Computed values

- CuAg3Ge4P4S4 (R3m): PET-MAD-S 1.6 (machine-learned potential) elastic constant C44 28.92 GPa, highest zone-centre vibration of the computed cell 430.9 cm⁻¹, energy of mixing from CuGePS and AgGePS in the R3m structure 15.85 meV/atom, Poisson's ratio (Hill average) 0.310, longitudinal speed of sound in a polycrystal 4.826 km/s, transverse speed of sound in a polycrystal 2.530 km/s
- orthorhombic AuMg₃Pd₅Zn₃ (Imm2): optB88-vdW theoretical band gap 0.0 eV